Simulation summary

| Compound | Symmetry | Theory | Result |
|---|---|---|---|
| Cs2PuI2Cl4 | C2/m | r2SCAN+U | average Bader charge of Cs 0.88 e; average Bader charge of Pu 2.14 e; average Bader charge of I -0.57 e; average Bader charge of Cl -0.69 e |
| VZnGa | P4/nmm, tetragonal | r2SCAN meta-GGA | average Bader charge of V 0.45 e; average Bader charge of Zn -0.09 e; average Bader charge of Ga -0.37 e |
| Y<sub>4</sub>MgAl<sub>3</sub> | P4/mmm, tetragonal | r2SCAN meta-GGA | average Bader charge of Y 1.28 e; average Bader charge of Mg 0.56 e; average Bader charge of Al -1.90 e |
| HfNb2Mn | Immm | r2SCAN meta-GGA | average Bader charge of Hf 1.01 e; average Bader charge of Nb 0.01 e; average Bader charge of Mn -1.04 e |